First-principles data

formula  symmetry  system  method  remark  result
β-Nb₂C  -  at 9 GPa  DFT (PBEsol)  -  density of states within about 0.2 eV of the Fermi level 0.430 states/eV per atom
Mg4CuPdGe2  P-6m2  -1% uniaxial strain along [1-100]  BEEF-vdW  -  density of states within about 0.2 eV of the Fermi level 0.375 states/eV per atom; energy relative to the unstrained cell 0.320 meV/atom; uniaxial stress, positive in tension -0.544 GPa
trigonal Cu₄In₃Sn₃  P3m1  same cell size and shape as Au₄In₃Sn₃  DFT (r2SCAN)  doubtful  density of states within about 0.2 eV of the Fermi level 0.364 states/eV per atom
cubic Cd₆Si₂NF  Fm3̄m  -  DFT-LDA  -  density of states within about 0.2 eV of the Fermi level 0.402 states/eV per atom
WRu4  I4/m  on the lattice of WAl4  hybrid DFT (HSE06)  -  density of states within about 0.2 eV of the Fermi level 0.819 states/eV per atom; elastic constant C11 208.3 GPa; elastic constant C12 -11.78 GPa; elastic constant C13 217.6 GPa; elastic constant C33 337.1 GPa; elastic constant C44 149.0 GPa
Ca2SnPbAsP  P4mm  -  hybrid DFT (HSE06)  -  density of states within about 0.2 eV of the Fermi level 0.203 states/eV per atom
cubic WCo₃  Pm3̄n  ferromagnetic (111) planes stacked antiferromagnetically  v2-sregTM  -  density of states within about 0.2 eV of the Fermi level 1.107 states/eV per atom; spin polarisation near the Fermi level -3.78 %; largest spin moment on one atom 0.051 μB
tetragonal ScTiPd₆  P4/mmm  (001) plane strained biaxially by +2%, remaining dimensions unchanged  vdW-DF2  doubtful  density of states within about 0.2 eV of the Fermi level 0.398 states/eV per atom
NiLiAs  F-43m  -  DFT (r2SCAN)  -  density of states within about 0.2 eV of the Fermi level 0.560 states/eV per atom; mean Fermi velocity 6.637 10⁵ m/s; shear modulus (Hill average) 33.89 GPa; Young's modulus (Hill average) 90.99 GPa; elastic constant C11 137.9 GPa; elastic constant C12 75.55 GPa
Zr2WS2Se4  P3m1  -  r²SCAN+rVV10  -  density of states within about 0.2 eV of the Fermi level 0.234 states/eV per atom
hexagonal Mg₇Zn  P6̄m2  uniaxial strain ε = +0.5% along [11̄00]  BEEF-vdW  doubtful  density of states within about 0.2 eV of the Fermi level 0.340 states/eV per atom
tetragonal ZnY₂Pd₃  P4/mmm  -2% equibiaxial strain in (001)  DFT (PBEsol)  doubtful: the k-mesh, or the interpolation on it, may be too coarse  density of states within about 0.2 eV of the Fermi level 0.536 states/eV per atom; energy relative to the unstrained cell 5.253 meV/atom; mean in-plane stress, positive in tension -1.356 GPa